DFT results

According to GGA-PBEsol, the (112) surface plane of Ir₄CuB₃ (space group #140) has a surface energy γ of 1.46 J/m2.
At the r2SCAN+rVV10 level, the (112) surface of PbCdBr4 (space group I41/a) shows a surface energy γ of 0.27 J/m2.
At the r²SCAN level, Ba₄VN₄ (space group #2) shows a ΔEf of -1.04 eV/atom.
At the r²SCAN level, the (10-11) surface of SrPtSb (space group P-6m2) shows a surface energy γ of 0.74 J/m2.
At the r²SCAN level, the (210) surface plane of Ba₈HfIr₄Ta₃O₂₄ (space group #221) shows a surface energy γ of 1.55 J/m2.
According to r²SCAN, the (100) surface plane of Rh₂Ir₂Si₃Sb (space group #14) has a work function φ of 4.74 eV.
At the r²SCAN level, the (0001) surface plane of hexagonal close-packed titanium shows a work function φ of 4.53 eV. Experiment gives it a work function of 4.45 eV (hcp, (0001) face).
According to GGA-PBEsol, L12 TiCo3 (space group Pm-3m) (remark: the magnetic order is undecided) has a net spin moment of 0.15 μ_B/atom.
According to r²SCAN, the (010) surface plane of Cs₃ScAs₂ (space group #72) has an ionisation energy of 1.50 eV.
According to r2SCAN+rVV10, the (201) surface of W2Re3O2N8H5 (space group Cm) (remark: may be polar) has a surface energy γ of 1.99 J/m2.
According to r²SCAN, ordered Cd₀.₄Zn₀.₆Se₀.₆S₀.₄ (space group #36) has a theoretical density of 5.06 g/cm³, a formation energy with respect to competing phases of 31 meV atom⁻¹ and an atomization energy per atom of 2.84 eV/atom.
At the HSE level, Ti(CN₂)₂ (space group #224) shows a computed minimum direct band gap of 2.72 eV.
At the r²SCAN level, YNi₄P₄ (space group #123) shows a ΔEf of -0.75 eV/atom.
According to r2SCAN+rVV10, the (001) surface of RbPtGa4Ge2 (space group P4/mmm) has a work function φ of 2.20 eV.
At the r²SCAN level, the (001) surface plane of Ba₅Cr₂O₇ (space group #71) shows an ionisation energy of 1.60 eV.
According to r2SCAN+rVV10, B2ONH (space group C2/m) has a modulus of rigidity (G) of 28 GPa and an E-modulus of 70 GPa.
At the r2SCAN+rVV10 level, InSbO₂F₄ (space group #14) shows a compression modulus of 58 GPa.
At the r2SCAN+rVV10 level, CoSiN2 (space group Pna21) shows a theoretical density of 4.73 g/cm³, a formation energy with respect to competing phases of 35 meV atom⁻¹ and an atomization energy per atom of 5.61 eV/atom.
According to r²SCAN, the (110) surface plane of Ti₄Os₅Ge (space group #83) has a surface energy γ of 3.00 J/m2.
At the r²SCAN level, CsHf₂Sb₂O (space group #123) (remark: the magnetic order is undecided) shows a net spin moment of 0.03 μ_B/atom.
At the r²SCAN level, Sr₅LaAlHf₃Ge₂O₁₈ (space group #8) shows a static dielectric constant ε0 of 24.1.
According to HSE, Cs11Sb3O13 (space group Pm) has a computed VBM–CBM gap of 1.96 eV.
At the r²SCAN level, YRh₃Si₇ (space group #167) shows a modulus of rigidity (G) of 110 GPa and an E-modulus of 271 GPa.
According to r²SCAN, Ca8Mn15BeP16 (space group P1) has a modulus of rigidity (G) of 47 GPa and an E-modulus of 114 GPa.